We ran PET-MAD-S 1.6 (machine-learned potential) on U2W (space group I4/mmm, no. 139) and found that its cell volume per atom is 18.5 Å^3/atom.
When TaV2Si6 (space group C222, no. 21) (+1.5% biaxial strain in the (001) plane) is calculated with PET-MAD-S 1.6 (machine-learned potential), the cell volume per atom is 13.4 Å^3/atom.
When Cd5Be2STe6 (space group Cm, no. 8) is calculated with r2SCAN meta-GGA, the cell volume per atom is 29.7 Å^3/atom.
We ran r2SCAN meta-GGA on PbZnS2 (space group I-42d) and found that its cell volume per atom is 23.6 Å^3/atom.
We ran rev-vdW-DF2 on VNbO5 (space group P4/nmm, no. 129) (+1.5% uniaxial strain along [100]) and found that its cell volume per atom is 13.4 Å^3/atom.
When MgNiGa (space group I4mm, no. 107) is calculated with MS0, the cell volume per atom is 14.3 Å^3/atom.
We ran SevenNet-0 (machine-learned potential) on Ca2TaN3 (space group C2/m, no. 12) and found that its cell volume per atom is 13.1 Å^3/atom.
We ran PET-OMat-S (machine-learned potential) on Ag5In2Sn2 (space group P-3m1, no. 164) (at 0.5 GPa) and found that its cell volume per atom is 21.7 Å^3/atom.